hybrid DFT (HSE06) run on Sn2Ge9Si (Cm), lead incorporated on the tin sublattice (next to 4 Ge), substituted fraction x = 1/4 finished: calculated gap between filled and empty levels = 0.062 eV
r2SCAN+rVV10 run on Ni2VPO7 (Cm), gold incorporated on the nickel sublattice, substituted fraction x = 1/6 finished: calculated gap between filled and empty levels = 0.648 eV
DFT (PBEsol) run on chalcopyrite CdSnAs2 (I-42d), Ga substituting for Sn, 1 in 8 finished: calculated gap between filled and empty levels = 0.000 eV
hybrid DFT (HSE06) run on Cd3ZnSe2Te2 (R3m), neutral vacant cadmium site (next to 3 Se and 1 Te), 32-atom host supercell (remark: doubtful: the run may have ended in a false, metastable or unconverged electronic or spin state) finished: calculated gap between filled and empty levels = 0.000 eV
DFT-LDA run on CdAs2 (I4122), ruthenium incorporated on the cadmium sublattice, substituted fraction x = 1/8 finished: calculated gap between filled and empty levels = 0.000 eV
DD-PBE0 run on In2Al5Sb7 (Imm2), neutral Sb vacancy (site 1 of 4), 28-atom cell (remark: doubtful: a missing or small moment may come from starting with too little spin, or none) finished: calculated gap between filled and empty levels = 0.000 eV, net spin moment of the cell = 0.000 μB, largest spin moment on one atom = 0.000 μB
hybrid DFT (HSE06) run on SrMoO4 (C2/c), gold incorporated on the molybdenum sublattice, substituted fraction x = 1/4 finished: calculated gap between filled and empty levels = 1.490 eV, net spin moment of the cell = 3 μB, largest spin moment on one atom = 0.674 μB
DFT-LDA run on Cd2Hg5Te7 (I-4m2), neutral antisite mercury on the tellurium sublattice (site 2 of 4), 28-atom host supercell finished: calculated gap between filled and empty levels = 0.000 eV
GW (G0W0@r2SCAN) run on Li3IrO4 (P-1), neutral vacant oxygen site (next to 2 Ir and 4 Li), 32-atom host supercell finished: calculated gap between filled and empty levels = 1.639 eV
DFT (r2SCAN) run on wurtzite GaAs (P63mc), bismuth incorporated on the gallium sublattice, substituted fraction x = 1/18 finished: calculated gap between filled and empty levels = 0.164 eV
vdW-DF2 run on Sn6SiO8 (I-4m2), zirconium incorporated on the tin sublattice, substituted fraction x = 1/12 finished: calculated gap between filled and empty levels = 0.000 eV
SOGGA run on CaAuAs (P31m), sulfur incorporated on the arsenic sublattice (next to 3 Au and 6 Ca), substituted fraction x = 1/9 finished: calculated gap between filled and empty levels = 0.000 eV
DFT (PBEsol) run on Ag2CdSnS4 (Pm) finished: calculated gap between filled and empty levels = 0.000 eV
BEEF-vdW run on chalcopyrite CuGaTe2 (I-42d), tin incorporated on the tellurium sublattice, substituted fraction x = 1/16 finished: calculated gap between filled and empty levels = 0.000 eV
hybrid DFT (HSE06) run on In4NP3 (Amm2), neutral vacant phosphorus site (site 2 of 2), 32-atom host supercell finished: calculated gap between filled and empty levels = 0.000 eV
hybrid DFT (HSE06) run on ordered InP0.75Sb0.25 (P1), tin incorporated on the indium sublattice (site 1 of 8), substituted fraction x = 1/16 finished: calculated gap between filled and empty levels = 0.000 eV
hybrid DFT (HSE06) run on ordered NbAs0.5P0.5 (C2), titanium incorporated on the niobium sublattice (site 3 of 5), substituted fraction x = 1/16 (remark: doubtful) finished: calculated gap between filled and empty levels = 0.000 eV
PBEsol+D3 run on Ga7AlN6P2 (Pm) finished: calculated gap between filled and empty levels = 0.000 eV
HSE06+D3(BJ) run on beta-InSe (P63/mmc), Al substituting for Se, 1 in 16 finished: calculated gap between filled and empty levels = 0.000 eV
hybrid DFT (HSE06) run on NaBa2Ni3O6 (Fmmm) finished: calculated gap between filled and empty levels = 1.748 eV, largest spin moment on one atom = 0.829 μB
r2SCANh run on CuSiO3 (Pmma), Li substituting for Cu, 1 in 8 (remark: not the ground state) finished: calculated gap between filled and empty levels = 0.300 eV, net spin moment of the cell = 6 μB, largest spin moment on one atom = 0.725 μB
r2SCAN+rVV10 run on triclinic NbS3, sodium incorporated on the niobium sublattice (site 1 of 2), substituted fraction x = 1/8 finished: calculated gap between filled and empty levels = 0.000 eV
hybrid DFT (HSE06) run on SrCu2B2O6 (I4/mcm) (remark: not the ground state) finished: calculated gap between filled and empty levels = 3.357 eV, largest spin moment on one atom = 0.735 μB
MS-PBEl run on TaNb5P6 (C2), antimony incorporated on the phosphorus sublattice (site 1 of 4), substituted fraction x = 1/18 finished: calculated gap between filled and empty levels = 0.000 eV